Calculated properties

Formula  Symmetry  Case  Method  Remark  Result
a-In–Ga–Zn–O with cation ratio In:Ga:Zn = 2:1:2  -  O atom (bonded to 3 In; 2.66 Å from the defect) at an O vacancy holding two H (charge 0; as two H on metals; the missing O was bonded to 1 In, 1 Ga and 1 Zn; nearest metals Ga at 1.7 Å, Zn at 2.1 Å, In at 2.2 Å, Zn at 3.4 Å and Ga at 3.5 Å)  HSE06 on r²SCAN geometries  such values missed their lab check; a learned potential made the glass  quadrupole coupling C_Q of ¹⁷O 6.29 MHz
heavily doped Ge (Fd-3m) with Zn substituting for 0.781% of the host atoms (3.4×10²⁰ cm⁻³)  -  periodic array of neutral dopants, at the undoped r2SCAN lattice  r2SCAN meta-GGA  -  mean linear lattice strain if the cell were freed -0.005 %; linear lattice strain per dopant density -0.16 Å³
zirconium silicate  I41/amd  Fe interstitial, in the lowest form on its migration path  r2SCAN meta-GGA  the supercell may bias an open shell's anisotropy; not checked against measurements  lowest principal value of the elastic dipole (positive if it expands the crystal) (charge +3, Fermi level at the valence band top) 12.1 eV; middle principal value of the elastic dipole (positive if it expands the crystal) (charge +3, Fermi level at the valence band top) 13.5 eV; highest principal value of the elastic dipole (positive if it expands the crystal) (charge +3, Fermi level at the valence band top) 23.0 eV
hydroxylated wurtzite ZnO(10-10) with 3.0 terminal OH, 3.0 bridging OH and 3.0 H2O per nm²  -  reaction O-H* + SiH3(NiPr2) → O-SiH3* + HNiPr2 (first ligand exchange), 1.34 nm² cell  HSE06-D3(BJ)//r²SCAN+rVV10  r2SCAN+rVV10 missed its lab check on barriers; a higher saddle may lie on the way; a lower path may exist; the saddle covers only a later part of the step; the saddle may be that of another motion  activation barrier (from an intermediate) 0.26 eV; transition-state energy (relative to the separated reactants) -0.56 eV
an adlayer of IrCp on Ir(100)  -  1.19 nm² cell  optB88-vdW//rev-vdW-DF2  not checked against measurements  mean formation energy per adsorbate (0.8 per nm², against Ir(s), CH4(g) and H2(g)) 3.88 eV; mean formation energy per adsorbate (1.7 per nm², against Ir(s), CH4(g) and H2(g)) 3.94 eV; mean formation energy per adsorbate (2.5 per nm², against Ir(s), CH4(g) and H2(g)) 4.08 eV; mean formation energy per adsorbate (3.4 per nm², against Ir(s), CH4(g) and H2(g)) 4.12 eV; mean formation energy per adsorbate (4.2 per nm², against Ir(s), CH4(g) and H2(g)) 4.73 eV
amorphous GaZnO_x (Ga/Zn = 2/1)  -  O atom (bonded to 3 Ga at 1.85 to 1.95 Å), defect-free, quenched sample 5  HSE06 on r²SCAN geometries  such values missed their lab check; a learned potential made the glass  quadrupole coupling C_Q of ¹⁷O 6.11 MHz
zinc telluride  -  Ga substitutional on Zn, charge +1  HSE06 hybrid DFT  -  distance from Ga to Te (the 4 nearest Te) 2.65 Å; stretching force constant between Ga and Te (the 4 nearest Te) 4.6 eV/Å²
Ta at the coincidence interface of Rh(111) with N-terminated TiN(111)  -  one solute atom per 1.00 nm², matched at 16:13 surface cells, rotated by 13.9°, TiN strained by -0.4% and -0.4%  DFT (PBEsol)  the same calculation in r2SCAN missed its lab check; an idealized interface, with no sites tried inside the TiN  Rice-Wang change in the work of separation per solute atom (negative if embrittling) (solute on the TiN fracture surface) 0.42 eV
4H-silicon carbide  P63mc  W substitutional on C, 4H polytype, hexagonal (h) C site, charge +2, W relaxed off the site, like an interstitial beside a vacancy  HSE06 hybrid DFT  from a small supercell, whose images affect the defect strongly  distance from W to C (the 3rd to 4th nearest C among the neighbors of W and of its starting site) 2.38 Å; stretching force constant between W and C (the 3rd to 4th nearest C among the neighbors of W and of its starting site) 4.3 eV/Å²; distance from W to Si (the 4th to 5th nearest Si among the neighbors of W and of its starting site) 2.46 Å; stretching force constant between W and Si (the 4th to 5th nearest Si among the neighbors of W and of its starting site) 8.9 eV/Å²; distance from W to Si (the 6th nearest Si among the neighbors of W and of its starting site) 3.29 Å; stretching force constant between W and Si (the 6th nearest Si among the neighbors of W and of its starting site) -2.6 eV/Å²
amorphous solid W60Si15N25  -  melt-quenched, atoms at rest  r²SCAN + Kubo-Greenwood on PBEsol geometries  this method missed its lab check on glasses; quenched so fast that a real film may be bonded otherwise; a learned potential made the glass  residual resistivity 191 μΩ cm
a single Ni adatom at a close-packed step of Ta(110)  -  -  transition-state theory on RPBE with PBEsol's prefactor  the same calculation in r2SCAN+rVV10 missed its lab check on barriers; the prefactor is assumed, and may be tenfold off  rate per path of descending the step by exchange (25 °C) 0.00092 s⁻¹; rate per path of descending the step by exchange (100 °C) 1.1 s⁻¹; rate per path of descending the step by exchange (250 °C) 3400 s⁻¹; rate per path of descending the step by exchange (400 °C) 300000 s⁻¹
SiH4* on NiSi2(111) (Si-terminated) with 15.6 Ni per nm² pre-adsorbed  -  1.15 nm² cell  rev-vdW-DF2  -  net Bader charge on the adsorbate 0.00 e; work function change on adsorption -0.02 eV; highest harmonic wavenumber of the adsorbate 2057 cm-1
aluminum nitride  -  Sr substitutional on Al, charge +1, spin 1, about Cs symmetry, nucleus: Sr with 5 N at 2.28 to 2.90 Å, part of the defect, 2.3 Å from the atom with the most spin  r²SCAN on HSE06 geometries  -  quadrupole coupling eQVzz/h of ⁸⁷Sr -73.1 MHz; net spin on the atom (in its Voronoi cell) 0.104 electrons
a-In–Ga–Zn–O with cation ratio In:Ga:Zn = 10:1:1  -  O atom (bonded to 2 In and 2 Zn; 2.64 Å from the defect) at an O vacancy (charge +2; the missing O was bonded to 2 In and 1 Zn; nearest metals Zn at 1.9 Å, In at 2.2 Å, In at 2.3 Å, In at 3.2 Å and In at 3.5 Å)  HSE06 on r²SCAN geometries  such values missed their lab check; a learned potential made the glass  quadrupole coupling C_Q of ¹⁷O 3.17 MHz
Al_2 on single-layer MoTe2  -  lowest form found, unreacted with the surface  r²SCAN+rVV10  this method missed its lab check  binding energy per atom against isolated adatoms (positive if bound) 0.17 eV; energy to detach one atom as an isolated adatom 0.34 eV; energy per atom relative to the bulk metal 2.13 eV; binding energy per atom against free atoms (positive if bound) 1.61 eV
β-phase Si3N4(0001) at coverages of 6.0 NH2 nm⁻² and 6.0 NH nm⁻²  -  reaction Al-N-H* + BCl3 → Al-N-BCl2* + HCl (next cycle's ligand exchange; following N-H* + AlMe3 → N-AlMe2* + CH4 and then N-AlMe2* + NH3 → N-AlMe(NH2)* + CH4 and then N-AlMe(NH2)* + NH3 → N-Al(NH2)2* + CH4; the grafted Al is bonded to one N and two NH2 of the surface), 1.50 nm² cell  HSE06-D3(BJ)//r²SCAN+rVV10  -  calculated gap of the thin slab with its surface states (before the step) 4.17 eV; highest occupied level of the slab (before the step, relative to vacuum) -5.02 eV; lowest unoccupied level of the slab (before the step, relative to vacuum) -0.85 eV; calculated gap of the thin slab with its surface states (at the transition state) 4.82 eV; calculated gap of the thin slab with its surface states (after the step, with any gaseous product gone) 4.49 eV; highest occupied level of the slab (after the step, with any gaseous product gone, relative to vacuum) -5.87 eV
surface reaction MoOCl(a) → MoO(a) + Cl(a) on the Si termination of Mo3Si(110) in the presence of 14.8 preadsorbed Si atoms per nm²  -  1.35 nm² cell  RPBE//rev-vdW-DF2  this method puts whole depositions too far uphill; an adsorbed state may be short-lived; the surface itself rearranges; the layer rearranges into a higher form than its reference, and a lower one may exist; the layer has a lower arrangement that the search missed  reaction energy (each species adsorbed separately) 0.09 eV
bare amorphous Al2O3  -  one impact of a neutral 35 eV Ar atom, incident along the normal, aimed at a point 0.1 Å from the highest atom, which is O, on a line that passes 0.10 Å from O at the top and 1.49 Å from Al 0.5 Å below the top, slab at 0 K  r²SCAN molecular dynamics  not checked against measurements; one trajectory, not a mean; a learned potential made the glass  number of the slab's bonds left broken (between the atoms that remain, after relaxing) 5; number of new bonds in the slab (between the atoms that remain, after relaxing) 7
adsorbed SiH4 reacting with adsorbed Cl to give adsorbed SiH3 plus adsorbed HCl on the Si-terminated (111) surface of CoSi2 precovered with 9.9 Cl per nm²  -  1.12 nm² cell  rev-vdW-DF2  this method missed its lab check on clean surfaces' barriers; the surface itself rearranges; the layer rearranges into a lower form than its reference; an adsorbed state may be short-lived; the layer has a lower arrangement that the search missed; the barrier may be too high, as the path starts above the reactants' lowest state; the layer rearranges into a higher form than its reference, and a lower one may exist; may include a further rebuilding of the surface  reverse activation barrier from the separately adsorbed products 1.84 eV
solid Mg(C7H19Si2)2(C4H10O) (C7H19Si2 has SMILES C[Si](C)(C)[CH-][Si](C)(C)C, C4H10O has SMILES CCOCC)  -  molecular crystal, space group C2221, 2 formula units per primitive cell  r²SCAN-D4//rev-vdW-DF2  the same calculation in rev-vdW-DF2 missed its lab check on differences between like compounds  static sublimation energy (no vibrations) 137.2 kJ/mol; sublimation enthalpy at 298 K (estimated as the static energy minus 2RT) 132.3 kJ/mol; D4 dispersion part of the static sublimation energy 89.0 kJ/mol
heavily doped Si (Fd-3m) with Mg substituting for 0.781% of the host atoms (3.9×10²⁰ cm⁻³)  -  periodic array of neutral dopants, at the undoped r2SCAN lattice, no spin-orbit coupling  LAK on r²SCAN geometries  not checked against measurements; its carriers are neither clearly free nor bound  shift of the conduction band edge on doping (aligned at the host's cores) 0.032 eV; spectral weight kept by the conduction band edge 98 %; share of the conduction band edge on Mg 0.2 %; spin splitting of the conduction band edge (minority minus majority) 0.010 eV
gas-phase dissociative ionization e⁻ + MnCp(CO)2(CNMe) → Mn(CO)2(CNMe) + Cp⁺ + 2 e⁻  -  CNMe: methyl isocyanide  PBE0-D3(BJ)//ωB97X-D3(BJ)  the double hybrid and the other functionals disagree  thermochemical threshold energy at 0 K 12.46 eV
amorphous GaZnO_x (Ga/Zn = 5/1)  -  O atom (bonded to 2 Ga and 1 Zn; 2.89 Å from the defect) at interstitial H (charge +1; as a hydroxyl; nearest metals Ga at 2.3 Å, Ga at 2.8 Å, Ga at 2.9 Å, Zn at 2.9 Å and Ga at 3.1 Å)  LAK on r²SCAN geometries  such values missed their lab check; a learned potential made the glass  quadrupole coupling C_Q of ¹⁷O -2.87 MHz
a-In–Ga–Zn–O with cation ratio In:Ga:Zn = 1:2:1  -  O atom (bonded to 1 In, 1 Ga and 1 Zn; 2.74 Å from the defect) at an O vacancy holding two H (charge 0; as two H on metals; the missing O was bonded to 2 Ga and 1 Zn; nearest metals Zn at 1.7 Å, Ga at 1.9 Å, Ga at 2.1 Å, Ga at 3.1 Å and Zn at 3.3 Å)  r2SCAN meta-GGA  not checked against measurements; a learned potential made the glass; with the core hole its sign may differ  initial-state O 1s binding-energy shift (relative to its element's mean in the defect-free film) 0.45 eV; initial-state O 1s binding-energy shift (relative to the same atom without the defect) 0.09 eV
ZrCp(NMe2)3 adsorbed on Si(111), with one Cl on each top Si atom  -  coverage 0.87 per nm², intact  rev-vdW-DF2//r²SCAN+rVV10  not checked against measurements; the gap nearly closes, so it's sensitive to the cell and method  adsorption energy (negative if bound) -0.56 eV
epitaxial Al0.25Ga0.75N constrained to the in-plane lattice of its GaN(0001) substrate  -  Al atom (bonded to 3 N at 1.81 Å; 2.4 Å from the defect's centre; 6.0 Å into the Al0.25Ga0.75N from the interface at the N face (000-1) of GaN) at an N vacancy (charge +3; 6.1 Å into the Al0.25Ga0.75N from the interface at the Ga face (0001) of GaN) in a stack  PBEsol ΔSCF on HSE06 geometries  atoms' shifts narrowly missed their lab check; one small model of the interface; the alloy is an ordered stand-in; a final state kept from drawing electrons into an empty level; the frozen core made Al's shifts 12% off in test molecules  core-level Al 2p binding-energy shift (relative to the mean line inside the Al0.25Ga0.75N without the defect) 1.60 eV; initial-state part of the Al 2p shift (relative to the mean line inside the Al0.25Ga0.75N without the defect) 1.69 eV; final-state (screening) part of the Al 2p shift (relative to the mean line inside the Al0.25Ga0.75N without the defect) -0.09 eV
transition state of the gas-phase ligand exchange Rh(hfac)(CO)2 + AlCl3 → RhCl(CO)2 + Al(hfac)Cl2  -  singlet path, step 2 of 2; hfac: hexafluoroacetylacetonate  ωB97X-D3(BJ)  -  Al-O distance (bond that the reaction forms) 1.84 Å; Al-O Mayer bond order (bond that the reaction forms) 0.99
rutile TiO2  P42/mnm  Tc on Ti's site, net spin 2 μB at charge -1 and 3 μB at charge -2  DD-r²SCAN  depends on the cell's size; the host also self-traps holes; such values missed their lab check  emission width at 0 K (hole capture at charge -2) 0.51 eV
Cl⁻-induced W–O bond scission in the WO3 model cluster WO2(OH)-OWO2OH in water  -  3 further explicit waters, etchant at 1 mol/L, a path on which the metal first binds the new group  r²SCAN-D4/SMD//B3LYP-D4  this method missed its lab check; no saddle was found, so a constrained structure stands in for it; includes the metal's uptake of water; the metal may hold too few waters; forms with a further bridge, which can be much lower, were left out  Gibbs energy of the second transition state relative to the separated reactants (W-O breaks, 25 °C) -13.8 kJ/mol
Zr(cyclo[C(CH3)CHCCHCH]) adsorbed on Al-terminated D023-ZrAl3(110)  -  -  rev-vdW-DF2  this method missed its lab check  formation energy (against Zr(s), CH4(g) and H2(g)) 4.75 eV
6L MoS2 (AbA/CaC/AbA/BcB/AbA/BcB)  -  sites lettered from the bottom, anions in capitals  r²SCAN+rVV10  -  spacing between the facing atomic planes of layers 1 and 2 (from the bottom) 3.105 Å; spacing between the facing atomic planes of layers 2 and 3 (from the bottom) 3.094 Å; spacing between the facing atomic planes of layers 3 and 4 (from the bottom) 3.091 Å; spacing between the facing atomic planes of layers 4 and 5 (from the bottom) 3.095 Å; spacing between the facing atomic planes of layers 5 and 6 (from the bottom) 3.106 Å
carbon  Fd-3m  S substitutional, charge -1, spin 1/2, about C2v symmetry, nucleus: C with 4 C at 1.52 to 1.55 Å, 3.75 Å from the atom with the most spin, mean of 4 alike  PBEsol on HSE06 geometries  probably depends on the cell's size  isotropic ¹³C hyperfine coupling a 24.0 MHz; axial ¹³C hyperfine coupling b (A∥ = a + 2b) 0.88 MHz; net spin on the atom (in its Voronoi cell) 0.011 electrons